Computed values

Compound  Space group  Method  Calculated bandgap energy [eV]
CaCu2F6  I4/mmm  hybrid DFT (HSE06)  4.05
YbBiO2I  P21/m, No. 11  hybrid DFT (HSE06)  1.21
BiCd2InO6  R3, No. 146  hybrid DFT (HSE06)  1.62
Sc5IrPt2  Pbam, No. 55  DFT (r2SCAN)  0.00
BaThS3  Pnma, No. 62  r²SCAN+rVV10  2.36
FrPbSn  P4/nmm  hybrid DFT (HSE06)  0.00
AcRh2O6  P-31m, No. 162  hybrid DFT (HSE06)  0.47
SbClF8  P-1  r²SCAN+rVV10  3.85